Compound  Symmetry  Theory  Result  observed
Ga5CoTi  P4/nmm  r2SCAN  crystallographic density Dx 7.15 g cm⁻³; decomposition energy ΔEd (compound minus competing phases) 39 meV per atom; cohesive energy 3.65 eV per atom; N(EF) 0.49 per eV per atom  -
Be2Ca3As2S2  R-3m  r2SCAN  crystallographic density Dx 3.24 g cm⁻³; decomposition energy ΔEd (compound minus competing phases) 8 meV per atom; cohesive energy 4.34 eV per atom  -
Na2CeO3  C2/m  r2SCAN+rVV10  crystallographic density Dx 4.62 g cm⁻³; decomposition energy ΔEd (compound minus competing phases) -74 meV per atom; cohesive energy 5.23 eV per atom  -
Hg2Nb2Ta4C3  R-3m  r2SCAN  crystallographic density Dx 13.41 g cm⁻³; decomposition energy ΔEd (compound minus competing phases) 45 meV per atom; cohesive energy 6.72 eV per atom; N(EF) 0.40 per eV per atom  -
UAsSe  P4/nmm  r2SCAN  crystallographic density Dx 9.37 g cm⁻³; decomposition energy ΔEd (compound minus competing phases) -77 meV per atom; cohesive energy 4.96 eV per atom; N(EF) 0.54 per eV per atom  density 9.831 g/cm³ (PbFCl type, X-ray diffraction)
SrI2O6  Aea2  r2SCAN+rVV10  crystallographic density Dx 5.26 g cm⁻³; cohesive energy 3.63 eV per atom  SrI2O6 (triclinic, P-1): density 5.05 g/cm³ (single crystal)
Sn2Au10Ba5Cs3  R-3m  PBE  crystallographic density Dx 7.17 g cm⁻³; decomposition energy ΔEd (compound minus competing phases) 29 meV per atom; cohesive energy 3.02 eV per atom; N(EF) 0.63 per eV per atom  -
LaIrGaSn2  P4/nmm  r2SCAN  crystallographic density Dx 9.04 g cm⁻³; cohesive energy 4.70 eV per atom; N(EF) 0.378 per eV per atom  -
BiNiCe  P63/mmc  r2SCAN+rVV10  crystallographic density Dx 9.49 g cm⁻³; decomposition energy ΔEd (compound minus competing phases) 151 meV per atom; cohesive energy 4.55 eV per atom; N(EF) 0.39 per eV per atom  -
IrRuCaSi2  I-4m2  r2SCAN  crystallographic density Dx 7.71 g cm⁻³; decomposition energy ΔEd (compound minus competing phases) -23 meV per atom; cohesive energy 5.90 eV per atom; N(EF) 0.49 per eV per atom  -
Al6LaSr  P-6m2  r2SCAN  crystallographic density Dx 3.49 g cm⁻³; decomposition energy ΔEd (compound minus competing phases) 52 meV per atom; cohesive energy 3.74 eV per atom; N(EF) 0.44 per eV per atom  -
LaMo2Si2C  P4/mmm  r2SCAN  crystallographic density Dx 6.74 g cm⁻³; decomposition energy ΔEd (compound minus competing phases) -41 meV per atom; cohesive energy 5.87 eV per atom; N(EF) 0.46 per eV per atom  -
VTaO5  C2/c  r2SCAN+rVV10  crystallographic density Dx 5.39 g cm⁻³; decomposition energy ΔEd (compound minus competing phases) 16 meV per atom; cohesive energy 6.75 eV per atom  -
NbCuCs2Te4  C2  r2SCAN+rVV10  crystallographic density Dx 4.99 g cm⁻³; decomposition energy ΔEd (compound minus competing phases) 2 meV per atom; cohesive energy 3.63 eV per atom  -
Pt3PaGe  I4mm  r2SCAN  crystallographic density Dx 16.09 g cm⁻³; decomposition energy ΔEd (compound minus competing phases) 64 meV per atom; cohesive energy 6.30 eV per atom; N(EF) 0.54 per eV per atom  -
KCu4S3  P4/mmm  r2SCAN  crystallographic density Dx 4.68 g cm⁻³; decomposition energy ΔEd (compound minus competing phases) 3 meV per atom; cohesive energy 3.68 eV per atom; N(EF) 0.42 per eV per atom  density 4.565 g/cm³ (tetragonal, X-ray density)
LuZrTe  P4/nmm  r2SCAN+rVV10  crystallographic density Dx 9.21 g cm⁻³; decomposition energy ΔEd (compound minus competing phases) 30 meV per atom; cohesive energy 5.21 eV per atom; N(EF) 0.51 per eV per atom  -
Ca(OH)2  Pnma  r2SCAN  crystallographic density Dx 2.49 g cm⁻³; decomposition energy ΔEd (compound minus competing phases) 14 meV per atom; cohesive energy 4.49 eV per atom  Ca(OH)2 (P-3m1): cohesive energy 2097.9 kJ/mol, or 4.3487 eV per atom (298 K, enthalpy of atomisation at 298.15 K); Ca(OH)2 (portlandite, P-3m1): density 2.23 g/cm³
Ga3HgTe2  P3m1  r2SCAN+rVV10  crystallographic density Dx 6.44 g cm⁻³; decomposition energy ΔEd (compound minus competing phases) 152 meV per atom; cohesive energy 2.60 eV per atom; N(EF) 0.35 per eV per atom  -
Rh3LaB2  C2/m  r2SCAN  crystallographic density Dx 8.98 g cm⁻³; decomposition energy ΔEd (compound minus competing phases) 201 meV per atom; cohesive energy 5.98 eV per atom; N(EF) 0.23 per eV per atom  -
BiThLaN  P4/nmm  r2SCAN  crystallographic density Dx 9.25 g cm⁻³; decomposition energy ΔEd (compound minus competing phases) 91 meV per atom; cohesive energy 5.66 eV per atom; N(EF) 0.51 per eV per atom  -
Na2Pt2O3  P41212  r2SCAN  crystallographic density Dx 8.13 g cm⁻³; decomposition energy ΔEd (compound minus competing phases) 200 meV per atom; cohesive energy 4.09 eV per atom  -
Cu3TaTe4  P-43m  r2SCAN+D4  crystallographic density Dx 7.06 g cm⁻³; decomposition energy ΔEd (compound minus competing phases) -76 meV per atom  -
Pt2Lu5Sb  I4/mcm  r2SCAN  crystallographic density Dx 12.12 g cm⁻³; decomposition energy ΔEd (compound minus competing phases) 11 meV per atom; cohesive energy 5.53 eV per atom; N(EF) 0.46 per eV per atom  -